Interstitial Zn in MgSnAsP (I212121) was studied in the study of a defect (r2SCAN+rVV10, against HSE06's band edges), where its defect's formation energy in mid-gap, under the growth that favours it equals 1.89 eV and its interstitial's formation energy in mid-gap, from its element equals 1.23 eV.
Within r2SCAN, lithium at an interstitial site (Li_i) in inverse spinel zinc orthostannate (#74) (remark: may include the filling of a band) is found to have a binding energy of one added Li atom of 0.67 eV and a voltage for one added Li atom of 0.67 V.
stannite Cu2SiTe4Zn(0 0 1) (#121) was studied in r2SCAN+rVV10 (remark: may be polar), where its surface energy equals 1.07 J/m2.
InSbSe (#62) was studied in HSE06, where its calculated band gap equals 1.46 eV.
TeSe2 (R-3m) was studied in r2SCAN+D4, where its shear modulus equals 14 GPa and its Young's modulus equals 36 GPa.
Within r2SCAN, C3ScTa2 (#12) is found to have a formation energy of -0.83 eV/atom.
Co3Ni (#194) was studied in r2SCAN, where its formation energy equals -0.02 eV/atom.
Within r2SCAN+rVV10, KAu6In4 (P-6) is found to have a shear modulus of 18 GPa and a Young's modulus of 51 GPa.
Co4GaY4 (#12) (temperature: 2400) was studied in PET-OMat, by classical dynamics at 300 K, where its linear thermal expansion at 300 K in dynamics under a universal potential equals 11.7 10⁻⁶/K.
Within HSE06, as a correction to r2SCAN+rVV10, caesium zirconate(1 1 0) (#63) is found to have an ionisation energy by HSE06 of 4.13 eV and an electron affinity by HSE06 at the most stable face of -1.29 eV.
C15 CaIr2(1 1 1) (#227) was studied in r2SCAN, where its work function equals 2.60 eV.
CaInNSr(0 4 1) (#63) was studied in r2SCAN, where its surface energy equals 0.76 J/m2.
Within r2SCAN+rVV10, MgHgCd2Te4 (I-4) is found to have an elongation of the equilibrium shape of 1, a flatness of the equilibrium shape of 1.13, a share of the equilibrium shape on its main form of face of 53 %, a mean surface energy of the equilibrium shape of 0.36 J/m², a formation energy of a 5 nm particle of -0.446 eV per atom and a sphericity of the equilibrium shape of 0.91.
Ag5Li2Mg2(1 -1 2) (#2) was studied in r2SCAN, where its work function equals 3.98 eV.
Ba3In2O6 (#139) was studied in r2SCAN (on a learned potential's structures, which DFT didn't relax again where its forces were small, with any size correction from that potential's own relaxations), where its migration barrier for interstitial H in all three directions equals 0.688 eV.
Within r2SCAN, barium magnesium tantalate(11-21) (#164) is found to have a surface energy of 1.23 J/m2.